When the (001) surface plane of orthorhombic EuH2 (space group Pnma, #62) (6.9 Å film) is calculated with DFT-HSE06, the conduction band minimum below the vacuum level is 1.24 eV.
When the (110) surface plane of cubic BaSrSi (space group F-43m, #216) (10.9 Å film) is calculated with N12-SX, the conduction band minimum below the vacuum level is 2.02 eV.
We ran rev-vdW-DF2 on the (010) surface plane of monoclinic Pb5STe4 (space group C2/m, #12) (9.0 Å film) and found that its conduction band minimum below the vacuum level is 3.78 eV.
We ran TM on a two-dimensional crystal of orthorhombic Sn2S3Te (space group Pmc21, #26) (1 layer) (remark: doubtful) and found that its conduction band minimum below the vacuum level is 5.54 eV.
When the (001) surface plane of LiVSi2O6 pyroxene (4.9 Å film) is calculated with DFT-r2SCAN, the conduction band minimum below the vacuum level is 4.65 eV.
We ran DFT-HSE06 on the (11-20) surface plane of rhombohedral Ga3AlP2Sb2 (space group R3m, #160) (4.1 Å film) and found that its conduction band minimum below the vacuum level is 3.47 eV.
We ran DFT-PBEsol on the (110) surface plane of tetragonal Ga2GeTe (space group I-42d, #122) (12.6 Å film) and found that its conduction band minimum below the vacuum level is 4.07 eV.
We ran DFT-PBEsol on the (100) surface plane of zircon-type YbVO4 (7.0 Å film) (remark: 4f levels left out) and found that its conduction band minimum below the vacuum level is 4.43 eV.
When the (100) surface plane of monoclinic Pb5S3Se2 (space group C2/m, #12) (12.2 Å film) is calculated with DFT-PBEsol, the conduction band minimum below the vacuum level is 4.10 eV.
We ran DFT (LDA) on the (110) surface of BaSrTe2 (space group P4/mmm) (17.0 Å film) and found that its conduction band minimum below the vacuum level is 2.97 eV.
We ran DFT (LDA) on the (100) surface plane of monoclinic In3Ga2As5 (space group C2, #5) (18.7 Å film) and found that its conduction band minimum below the vacuum level is 3.95 eV.
When the (110) surface plane of orthorhombic La2OSe2 (space group Cmc21, #36) (12.0 Å film) is calculated with DFT-r2SCAN, the conduction band minimum below the vacuum level is 3.25 eV.
When the (100) surface plane of orthorhombic In2PAs (space group Pca21, #29) (10.9 Å film) is calculated with HSEsol, the conduction band minimum below the vacuum level is 4.31 eV.
We ran DFT (LDA) on the (11-20) surface plane of trigonal KGeVCl6 (space group P312, #149) (6.5 Å film) and found that its conduction band minimum below the vacuum level is 4.87 eV.
When the (100) surface plane of tetragonal HfS (space group I41md, #109) (11.8 Å film) is calculated with DFT (LDA), the conduction band minimum below the vacuum level is 4.12 eV.
When the (100) surface of InGa4P5 (space group I-4m2) (7.8 Å film) is calculated with DFT-PBEsol, the conduction band minimum below the vacuum level is 4.20 eV.
When a two-dimensional crystal of Hf4ZrSe8Te2 is calculated with MS1, the conduction band minimum below the vacuum level is 4.92 eV.
We ran optPBE-vdW on a sheet of TiS2 (space group P63mc) (1 layer) and found that its conduction band minimum below the vacuum level is 5.91 eV.
When the (001) surface of BaCuAs (space group P213) (13.2 Å film) is calculated with mTASK, the conduction band minimum below the vacuum level is 0.76 eV.
When the (100) surface of Cd2Zn3S4Se (space group Imm2) (7.9 Å film) is calculated with DFT (LDA), the conduction band minimum below the vacuum level is 4.16 eV.
When the (101) surface plane of tetragonal CuAlSe2 (space group P42/m, #84) (4.2 Å film) is calculated with r²SCAN+D3(BJ), the conduction band minimum below the vacuum level is 3.55 eV.
We ran GAM on a two-dimensional crystal of monoclinic Sb4S2SeTe3 (space group Cm, #8) (1 layer) (remark: doubtful) and found that its conduction band minimum below the vacuum level is 4.90 eV.
When the (100) surface plane of tetragonal BaLaS2F (space group P4/nmm, #129) (6.3 Å film) is calculated with r²SCAN+SOC, the conduction band minimum below the vacuum level is 3.47 eV.
We ran MGGAC on the (100) surface plane of tetragonal CsNaHgTe2 (space group I-4m2, #119) (7.1 Å film) and found that its conduction band minimum below the vacuum level is 3.31 eV.